First-principles data

With r2SCAN+SOC, we obtain for the (010) surface of Ti2NbB4 [Immm] (8.1 Å film) a density of states within about 0.2 eV of the Fermi level of 0.472 states/eV per atom.

Calculations on the (010) Fe$_2$Pt$_3$ surface [Fdd2, no. 43] (film thickness 6.5 Å) with r²SCAN yield a density of states within about 0.2 eV of the Fermi level of 0.634 states/eV per atom, a spin polarisation near the Fermi level of -41.68 % and a largest spin moment on one atom of 3.370 μB.

With GGA-PBEsol, we obtain for the (101) Cu$_3$O$_6$Sr$_2$Y surface [P4/mmm, no. 123] (film thickness 3.6 Å) a density of states within about 0.2 eV of the Fermi level of 1.278 states/eV per atom.

With DFT-LDA, we obtain for AsIn$_2$Sb [C2/m, no. 12] a density of states within about 0.2 eV of the Fermi level of 0.558 states/eV per atom.

With DFT-LDA, we obtain for NiPd$_5$ [P4/mmm, no. 123] a density of states within about 0.2 eV of the Fermi level of 1.922 states/eV per atom, a spin polarisation near the Fermi level of -32.12 % and a largest spin moment on one atom of 0.833 μB.

With rVV10, we obtain for the (100) MgPt$_2$Si$_2$ surface [C2/m, no. 12] (film thickness 9.9 Å) a density of states within about 0.2 eV of the Fermi level of 0.286 states/eV per atom.

Calculations on the (001) AlIrMo surface [Imma, no. 74] (film thickness 11.2 Å) with r²SCAN yield a density of states within about 0.2 eV of the Fermi level of 0.500 states/eV per atom.

Calculations on the (101) In$_2$Ni$_4$Sr surface [I4/mcm, no. 140] (film thickness 13.8 Å) with HSE yield a density of states within about 0.2 eV of the Fermi level of 0.528 states/eV per atom.

With DFT-LDA, we obtain for the (110) surface of MgCu2In [Fm-3m] (4.4 Å film) (remark: doubtful) a density of states within about 0.2 eV of the Fermi level of 0.291 states/eV per atom.

With HSE, we obtain for a slab cut parallel to the (10$\bar{1}$1) plane of Ag$_6$Mg$_8$Sn (film thickness ~13 Å, plane indexed on the ordered lattice) a density of states within about 0.2 eV of the Fermi level of 0.351 states/eV per atom.

With DFT-LDA, we obtain for NiAu4 [I4/m] a density of states within about 0.2 eV of the Fermi level of 0.491 states/eV per atom.

With r²SCAN, we obtain for a slab cut parallel to the (001) plane of Ge$_3$Te$_4$ (approximately 12 Å thick, with Se on the outermost Te sites) (remark: doubtful) a density of states within about 0.2 eV of the Fermi level of 0.368 states/eV per atom.

With HSE, we obtain for the (10$\bar{1}$0) CoIr$_2$Sc$_3$ surface [P$\bar{3}$m1, no. 164] (film thickness 3.9 Å) a density of states within about 0.2 eV of the Fermi level of 0.357 states/eV per atom, a spin polarisation near the Fermi level of 12.45 % and a largest spin moment on one atom of 1.698 μB.

With GGA-PBEsol, we obtain for the (001) BaGa$_2$Ni surface [Cmcm, no. 63] (film thickness 3.5 Å) a density of states within about 0.2 eV of the Fermi level of 1.133 states/eV per atom.

With HSE12s+SOC, we obtain for the (101) Au$_3$CaY$_2$ surface [P4/mmm, no. 123] (film thickness 10.1 Å) a density of states within about 0.2 eV of the Fermi level of 0.641 states/eV per atom.

With HSE12s, we obtain for the (100) BaGa$_2$Ge$_2$ surface [I4/mmm, no. 139] (film thickness 17.8 Å) a density of states within about 0.2 eV of the Fermi level of 0.323 states/eV per atom.